We ran HSE06-D3(BJ)//r2SCAN+rVV10 on an inhibitor layer of methanethiol (bound by MeSH + OH* → CH3S* + H2O) on amorphous Al2O3 surface bearing 7.2 OH groups per nm² (1.11 nm² cell) (remark: r2SCAN+rVV10 missed its lab check on layers' densities and losses; one patch of a glass that a learned potential made; the full layer is unfavourable at 200 °C and 100 Pa; the slab has a lower form) and found that its saturation coverage (until sites run out or further molecules gain over 0.5 eV less than the first) is 5.4 molecules per nm².